Calculated properties

DFT-PBE run on Ni2MgSn (Fm-3m) finished: density of states N(E) averaged over approximately E_F ± 0.2 eV = 0.513 states/eV per atom, Fermi-surface average of v_F = 6.419 10⁵ m/s
DFT-PBEsol run on KBaFe4As4 (C2/m) finished: density of states N(E) averaged over approximately E_F ± 0.2 eV = 0.793 states/eV per atom, spin polarization around the Fermi energy = -33.20 %, highest spin magnetic moment among all atomic sites = 1.141 Bohr magnetons
WC run on TiTaC2 (P4/mmm), +2% uniaxial strain along [100], other dimensions held finished: density of states N(E) averaged over approximately E_F ± 0.2 eV = 0.303 states/eV per atom, Fermi-surface average of v_F = 6.772 10⁵ m/s
revPBE run on β-tin elemental silicon finished: density of states N(E) averaged over approximately E_F ± 0.2 eV = 0.355 states/eV per atom, Fermi-surface average of v_F = 12.65 10⁵ m/s
WC run on PdNiAgIn2 (P3m1) finished: density of states N(E) averaged over approximately E_F ± 0.2 eV = 0.516 states/eV per atom
r2SCAN+rVV10 run on TaSi3Ge4 (P-43m) finished: density of states N(E) averaged over approximately E_F ± 0.2 eV = 0.442 states/eV per atom
DFT (LDA) run on SbB3N4 (Imm2) finished: density of states N(E) averaged over approximately E_F ± 0.2 eV = 0.213 states/eV per atom
DFT-PBE run on tungsten diphosphide (I4/mmm) finished: density of states N(E) averaged over approximately E_F ± 0.2 eV = 0.517 states/eV per atom, Fermi-surface average of v_F = 7.167 10⁵ m/s
PW91 run on CoAuCu (P3m1), pressurized to 2.5 GPa finished: density of states N(E) averaged over approximately E_F ± 0.2 eV = 0.865 states/eV per atom, highest spin magnetic moment among all atomic sites = 1.777 Bohr magnetons
DFT (r2SCAN) run on Hf2RhGa (Pmmm) finished: density of states N(E) averaged over approximately E_F ± 0.2 eV = 0.789 states/eV per atom, Fermi-surface average of v_F = 4.099 10⁵ m/s
DFT (LDA) run on CdBe2Ge2 (P4/nmm) (remark: doubtful) finished: density of states N(E) averaged over approximately E_F ± 0.2 eV = 0.173 states/eV per atom
DFT (r2SCAN) run on tungsten mononitride (P63mc), +3% biaxial (0001) strain at constant perpendicular cell length finished: density of states N(E) averaged over approximately E_F ± 0.2 eV = 0.759 states/eV per atom, Fermi-surface average of v_F = 3.599 10⁵ m/s, strain energy per atom = 38.67 meV atom⁻¹, average in-plane stress (tensile positive) = 16.55 GPa